orthorhombic S1 Se1 Ti1 [I2₁2₁2₁, orthorhombic] by r2SCAN -> orientationally averaged effective hole mass (harmonic average) 1.004 mₑ
trigonal Cs1 K1 Se1 Te1 [P3m1, trigonal], -1.2% strain applied along the [11-20] axis by mTASK -> orientationally averaged effective hole mass (harmonic average) 2.884 mₑ
rhombohedral Ca2 Ni1 O6 Pd1 [R-3, rhombohedral], R-3 ordering, 100% unlike pairs by PBEsol (remark: doubtful) -> orientationally averaged effective hole mass (harmonic average) 5.937 mₑ
Pb3CdTe4 [R-3m], +1.2% biaxial strain in the (0001) plane by r2SCAN -> orientationally averaged effective hole mass (harmonic average) 0.262 mₑ, energy relative to the unstrained structure 1.848 meV per atom, average in-plane stress (σxx + σyy)/2 (tensile > 0) 0.745 GPa